Computed values

LiBe4P3 (R-3m) | DFT (r2SCAN) | shear modulus G 56 GPa | E 133 GPa
Na3Mg2SbS6 (#12) | r2SCAN+rVV10 | shear modulus G 36 GPa | E 87 GPa
La3Co4Si4 (#217) | DFT (r2SCAN) | shear modulus G 65 GPa | E 161 GPa
Gd3RuO7 (#63) | r2SCAN+rVV10 | shear modulus G 82 GPa | E 208 GPa
Ac2OsO6 (#14) | r2SCAN+rVV10 | shear modulus G 35 GPa | E 92 GPa
Re7B3 (#186) | DFT (r2SCAN) | shear modulus G 155 GPa | E 410 GPa
Ba2RuO3 (Immm) | DFT (r2SCAN) | shear modulus G 37 GPa | E 100 GPa
Ca2Pt3Si5 (#72) | DFT (r2SCAN) | shear modulus G 52 GPa | E 137 GPa
K2CdO2 (#60) | DFT (r2SCAN) | shear modulus G 18 GPa | E 48 GPa
Sc2Au (#62) | DFT (r2SCAN) | shear modulus G 36 GPa | E 96 GPa
Ti4ZnBi2 (I4/mcm) | r2SCAN+rVV10 | shear modulus G 51 GPa | E 128 GPa
ScSbSe3 (#11) | r2SCAN+D4 | shear modulus G 16 GPa | E 41 GPa